First-principles data

r²SCAN gives RbAu(N3)4 (C2/c) a volume of 16.1 Å3/atom.